Calculated properties

| Formula | Symmetry | Functional | Result | experiment |
|---|---|---|---|---|
| barium thorate | R3c | r²SCAN+rVV10 | ρ 7.62 g cm⁻³; cohesion energy 7.09 eV atom⁻¹ | BaThO3 (phase not stated): density 7.66 g/cm³ |
| Zr3Ga2Ge3Te | Pmmn | DFT (r2SCAN) | ρ 7.19 g cm⁻³; cohesion energy 4.74 eV atom⁻¹; total density of states (TDOS) at E_F 0.398 per eV per atom | - |
| Hf32CuC28S8 | R3m | DFT-PBEsol | ρ 11.34 g cm⁻³; energy relative to the most stable decomposition products 66 meV atom⁻¹; total density of states (TDOS) at E_F 0.12 per eV per atom | - |
| Y6GeTe5 | P-3m1 | r²SCAN+D4 | ρ 6.03 g cm⁻³; energy relative to the most stable decomposition products 46 meV atom⁻¹; total density of states (TDOS) at E_F 0.44 per eV per atom | - |
| cesium aluminate | Fd-3m | DFT (r2SCAN) | ρ 4.75 g cm⁻³; energy relative to the most stable decomposition products -162 meV atom⁻¹; cohesion energy 5.26 eV atom⁻¹ | - |
| LiGe10MoTe8Se4 | P3m1 | r²SCAN+rVV10 | ρ 5.92 g cm⁻³ | - |
| Be18Zr19Te18 | Pmm2 | r²SCAN+rVV10 | ρ 5.96 g cm⁻³; energy relative to the most stable decomposition products 55 meV atom⁻¹; cohesion energy 4.88 eV atom⁻¹; total density of states (TDOS) at E_F 0.28 per eV per atom | - |
| NdCoSi | P4/nmm | DFT-PBEsol | ρ 7.00 g cm⁻³; total density of states (TDOS) at E_F 0.50 per eV per atom | - |
| Nb4PS4 | I4/mcm | DFT (r2SCAN) | ρ 3.51 g cm⁻³; cohesion energy 5.61 eV atom⁻¹; total density of states (TDOS) at E_F 0.193 per eV per atom | - |
| chromium tantalate | I41md | r²SCAN+rVV10 | ρ 7.62 g cm⁻³; energy relative to the most stable decomposition products -18 meV atom⁻¹; cohesion energy 6.80 eV atom⁻¹ | - |
| MgHgTe2 | R3m | r²SCAN+rVV10 | ρ 5.86 g cm⁻³; energy relative to the most stable decomposition products 11 meV atom⁻¹; cohesion energy 2.48 eV atom⁻¹ | - |
| Sr6MgFe2WO14 | P4/n | DFT (r2SCAN) | ρ 5.78 g cm⁻³; energy relative to the most stable decomposition products 22 meV atom⁻¹; cohesion energy 5.61 eV atom⁻¹; total density of states (TDOS) at E_F 0.07 per eV per atom | - |
| Sc3Hf2Pt2Cu3Sn5 | C2 | DFT (r2SCAN) | ρ 9.02 g cm⁻³; energy relative to the most stable decomposition products 30 meV atom⁻¹; cohesion energy 5.05 eV atom⁻¹ | - |
| PbAcBi11Sc10TiO36 | P1 | DFT (r2SCAN) | ρ 7.58 g cm⁻³; cohesion energy 5.50 eV atom⁻¹ | - |
| Ca3ZrTi2N6 | Pmmn | DFT (r2SCAN) | ρ 3.81 g cm⁻³; energy relative to the most stable decomposition products 84 meV atom⁻¹; cohesion energy 5.77 eV atom⁻¹ | - |
| rocksalt niobium monocarbide | - | DFT (r2SCAN) | ρ 7.74 g cm⁻³; cohesion energy 7.66 eV atom⁻¹; total density of states (TDOS) at E_F 0.35 per eV per atom | density 7.82 g/cm³ (cubic, 298 K), cohesive energy 384 kcal/mol |
| KLi2NbS4 | I-42m | r²SCAN+rVV10 | ρ 2.45 g cm⁻³; energy relative to the most stable decomposition products 34 meV atom⁻¹; cohesion energy 4.25 eV atom⁻¹ | - |
| Mg11Mo12O48 | P-1 | r²SCAN+U | ρ 3.82 g cm⁻³; energy relative to the most stable decomposition products 60 meV atom⁻¹ | - |
| NaNi2ScO6 | Cc | r²SCAN+U+rVV10 | ρ 3.87 g cm⁻³ | - |
| Ga8SbAs7 | Pmm2 | DFT (r2SCAN) | ρ 5.32 g cm⁻³; energy relative to the most stable decomposition products 12 meV atom⁻¹; cohesion energy 3.24 eV atom⁻¹ | - |
| Ti3Ag2N2 | R-3m | DFT (r2SCAN) | ρ 7.06 g cm⁻³; energy relative to the most stable decomposition products 74 meV atom⁻¹; cohesion energy 5.32 eV atom⁻¹; total density of states (TDOS) at E_F 0.67 per eV per atom | - |
| CaCoO2 | R-3m | DFT (r2SCAN) | ρ 4.79 g cm⁻³; energy relative to the most stable decomposition products 112 meV atom⁻¹; cohesion energy 5.22 eV atom⁻¹ | - |
| RbZnAlF6 | Pnma | r²SCAN+rVV10 | ρ 4.08 g cm⁻³; energy relative to the most stable decomposition products -21 meV atom⁻¹; cohesion energy 4.63 eV atom⁻¹ | - |
| Li3ScO3 | P1 | r²SCAN+rVV10 | ρ 2.91 g cm⁻³; cohesion energy 5.23 eV atom⁻¹ | - |
| Pt11Ge6 | C222 | DFT (r2SCAN) | ρ 14.60 g cm⁻³; energy relative to the most stable decomposition products 50 meV atom⁻¹; cohesion energy 5.43 eV atom⁻¹; total density of states (TDOS) at E_F 0.34 per eV per atom | - |
| elemental silver | P-3m1 | DFT (LDA) | ρ 10.31 g cm⁻³; energy relative to the most stable decomposition products 95 meV atom⁻¹; total density of states (TDOS) at E_F 0.27 per eV per atom | Ag (Fm-3m): density 10.5 g/cm³ (bulk) |
| WMn2B4 | Immm | DFT (r2SCAN) | ρ 9.37 g cm⁻³; energy relative to the most stable decomposition products 37 meV atom⁻¹; cohesion energy 5.99 eV atom⁻¹; total density of states (TDOS) at E_F 0.29 per eV per atom | - |
| W3TeS5 | R3m | DFT (r2SCAN) | ρ 7.68 g cm⁻³; energy relative to the most stable decomposition products 55 meV atom⁻¹; cohesion energy 5.26 eV atom⁻¹ | - |
| Ir6BeZnGa4 | P4mm | DFT-PBEsol | ρ 15.83 g cm⁻³; energy relative to the most stable decomposition products 14 meV atom⁻¹; total density of states (TDOS) at E_F 0.16 per eV per atom | - |
| BaCu2O4 | C2/m | r²SCAN+rVV10 | ρ 5.07 g cm⁻³; energy relative to the most stable decomposition products 42 meV atom⁻¹; cohesion energy 4.56 eV atom⁻¹ | - |
| Ti13P2S27 | P1 | HSE06+D3 | ρ 3.43 g cm⁻³; energy relative to the most stable decomposition products 55 meV atom⁻¹ | - |
| Ir6Sn5B2 | P-62m | DFT (r2SCAN) | ρ 13.67 g cm⁻³; energy relative to the most stable decomposition products -2 meV atom⁻¹; cohesion energy 5.76 eV atom⁻¹; total density of states (TDOS) at E_F 0.19 per eV per atom | - |